compound & space group & system & method & remark & result \\
\hline
NbOsO$_{4}$ & Cmmm & [100] axis strained uniaxially by +1% & PBEsol & - & D(E) averaged from about 0.2 eV below to about 0.2 eV above E$_{F}$ 0.513 states/eV per atom \\
NiInSn & Cm & constrained to the AuInSn lattice & PBEsol & doubtful & D(E) averaged from about 0.2 eV below to about 0.2 eV above E$_{F}$ 0.553 states/eV per atom \\
CuIrNiAl & R3m & - & PBE & - & D(E) averaged from about 0.2 eV below to about 0.2 eV above E$_{F}$ 0.764 states/eV per atom \\
NbWS$_{2}$Te$_{2}$ & P-6m2 & - & PBE+D3(BJ) & - & D(E) averaged from about 0.2 eV below to about 0.2 eV above E$_{F}$ 0.679 states/eV per atom \\
Au$_{2}$CuSn & Pmm2 & - & PW91+SOC & - & D(E) averaged from about 0.2 eV below to about 0.2 eV above E$_{F}$ 0.291 states/eV per atom \\
A15 Zr$_{3}$Au & - & (110) plane strained biaxially by +1% & r2SCAN & - & D(E) averaged from about 0.2 eV below to about 0.2 eV above E$_{F}$ 0.957 states/eV per atom \\
MnCoB$_{8}$ & P2/m & (001) plane strained biaxially by +1.5% & vdW-DF-cx & - & D(E) averaged from about 0.2 eV below to about 0.2 eV above E$_{F}$ 0.425 states/eV per atom; degree of spin polarisation around E$_{F}$ -3.26 %; largest atomic spin magnetic moment 0.538 μ_B \\
VWGe$_{2}$Si$_{2}$ & P4/mmm & (001) plane strained biaxially by +2%, remaining dimensions unchanged & LDA & - & D(E) averaged from about 0.2 eV below to about 0.2 eV above E$_{F}$ 0.367 states/eV per atom \\
PbSiGe2 & P3m1 & - & r2SCAN+D3(BJ) & - & D(E) averaged from about 0.2 eV below to about 0.2 eV above E$_{F}$ 0.160 states/eV per atom \\
CuSn$_{2}$ZnO$_{4}$ & P4mm & pressurized to 2 GPa & r2SCAN & - & D(E) averaged from about 0.2 eV below to about 0.2 eV above E$_{F}$ 0.204 states/eV per atom \\
IrCu$_{2}$ & I4/mmm & - & revPBE & - & D(E) averaged from about 0.2 eV below to about 0.2 eV above E$_{F}$ 0.905 states/eV per atom; average v$_{F}$ 3.710 10⁵ m/s \\
HfNbC$_{2}$ & P-6m2 & constrained to the TiNbC$_{2}$ lattice & PW91 & - & D(E) averaged from about 0.2 eV below to about 0.2 eV above E$_{F}$ 0.619 states/eV per atom; average v$_{F}$ 3.283 10⁵ m/s \\